Simulation summary

Crystal, Symmetry, Case, Functional, Result
Rb4Br3Cl, No. 229, -, r2SCAN+D4, formation energy -2.1 eV per atom
NiPtFeMn, No. 99, -, PBEsol, density of states within about 0.2 eV of the Fermi level 0.806 states/eV per atom; mean Fermi velocity 3.474 10⁵ m/s; spin polarisation near the Fermi level -28.77 %; largest spin moment on one atom 3.265 μB
TiMoS4, P2/m, on the lattice of WMoS4, PBE+D3(BJ), mean distance to the nearest neighbour 2.387 Å; mean distance from the Ti site to its 6 nearest neighbours 2.384 Å
Bi4AsTe4I, No. 12, +3% biaxial strain in the (100) plane, PET-OMat-S+D3(BJ) (machine-learned potential), "energy relative to the unstrained cell 8.156 meV/atom; mean in-plane stress, positive in tension 1.305 GPa"
MoWO4, No. 187, -1% uniaxial strain along [1-100], HSE06, calculated smallest direct gap 2.024 eV
Sn5S3Te2, I4/mmm, -, PBE, calculated band gap 0.0 eV
Al2Mo3Ti3C4, No. 156, -, SevenNet-l3i5 (machine-learned potential), bulk modulus 189 GPa
anti-rutile Ti2N, -, "-2.4% biaxial strain in the (001) plane, other dimensions held", LDA, "density of states within about 0.2 eV of the Fermi level 0.469 states/eV per atom; energy relative to the unstrained cell 26.14 meV/atom; mean in-plane stress, positive in tension -15.29 GPa"
Sr2SeSO2, No. 9, +1% biaxial strain in the (001) plane, PET-MAD-S 1.6+D3(BJ) (machine-learned potential), "energy relative to the unstrained cell 1.721 meV/atom; mean in-plane stress, positive in tension 1.211 GPa"
Sc2SnTe4, -, sheet, LDA, mean distance to the nearest neighbour 2.903 Å; height between the outermost atoms 10.49 Å; lattice constant a 4.142 Å; mean distance from the Sc site to its 6 nearest neighbours 2.907 Å
CuSe, Fm-3m, -, PBE, density of states within about 0.2 eV of the Fermi level 0.500 states/eV per atom; mean Fermi velocity 8.487 10⁵ m/s
La2RuAlO6, P4/mmm, at 6 GPa, PBEsol, net magnetic moment 0.0 μB per atom